Computed values

r²SCAN+rVV10 gives LiSb2(PO4)3 (P21/c) a ρ of 3.90 g cm⁻³, an E_hull (compound itself excluded from the hull) of 30 meV/atom and a cohesive energy (E_coh) of 5.02 eV per atom. rev-vdW-DF2 predicts that monoclinic Ga7BSe20 (Cm) has a ρ of 5.03 g cm⁻³ and an E_hull (compound itself excluded from the hull) of 34 meV/atom. r²SCAN+rVV10 gives tetragonal Ce4Pd3Bi8 (P-4m2) a ρ of 10.30 g cm⁻³, an E_hull (compound itself excluded from the hull) of 0 meV/atom, a cohesive energy (E_coh) of 4.16 eV per atom and a density of states at the Fermi energy of 0.59 per eV per atom. r2SCAN meta-GGA predicts that orthorhombic NiSnP (Pbca) has a ρ of 6.91 g cm⁻³, an E_hull (compound itself excluded from the hull) of 42 meV/atom, a cohesive energy (E_coh) of 4.05 eV per atom and a density of states at the Fermi energy of 0.07 per eV per atom.